DFT results

| formula | symmetry | functional | result |
|---|---|---|---|
| AcTe₂F | Amm2 | r2SCAN+rVV10 | formation energy -2.30 eV per atom |
| Pd4InPbBi2 | Cm | r²SCAN | density 11.74 g/cm³; energy above competing phases 56 meV/atom; cohesive energy 3.59 eV/atom; states at Fermi level 0.45 per eV per atom |
| LuTiNbO6 | P1 | HSE06 | volume 12.4 Å³ per atom |
| Ca₂(CN₂)F₂ | P2₁/m | PBE0 | theoretical least direct gap 6.60 eV; density 2.61 g/cm³ |
| ReAlSi | Ibam | r2SCAN+rVV10, averaged at 300 K | mean hole mass 0.33 mₑ |
| SnPO₃F (tin(II) monofluorophosphate) | P1 | PBEsol | theoretical least direct gap 3.57 eV |
| Hf₂Ta₅In | P4/mmm | r²SCAN | magnetic moment 0.00 μB per atom |
| CaSnP₂Se₆ | P1̄ | r2SCAN, of the electrons alone, at long wavelengths | refractive index 2.833; birefringence 0.118 |
| KScCr₂O₈ | C2/m | r2SCAN, of the electrons alone, at long wavelengths | refractive index 1.807; birefringence 0.166 |
| Cs2AgPBr6 | Fm-3m | r2SCAN+rVV10 | electron effective mass 0.26 electron masses |
| NaCu2P2 | I4/mmm | phonons alone in r2SCAN, at 300 K | mean free path of electrons at 300 K in r2SCAN 17.3 nm |
| RaPd2P | P4/nmm | r2SCAN+rVV10 | magnetic moment 0.00 μB per atom |
| HgGaF₄ | P1̄ | HSE06, on the structure from r2SCAN, of the electrons alone, at long wavelengths | birefringence in HSE06 0.257; refractive index in HSE06 1.623 |
| SrHgTi₂O₆ | P4₂/nmc | HSE06 | theoretical least direct gap 3.08 eV |
| RbNbOCl₄ | C2 | a calculation of effective masses (r2SCAN on HSE06+D3's structure, without spin-orbit coupling) | mean hole mass 3.86 mₑ; density-of-states mass of the electrons 3.23 mₑ; electron mass in the lightest direction 1.14 mₑ; electron mass in the heaviest direction 9.99 mₑ; electrons' distance to the next band at their edge 0.83 eV; density-of-states mass of the holes 11.56 mₑ |
| (H₃O)PbI₃ | Ama2 | HSE06 | theoretical band gap 3.10 eV |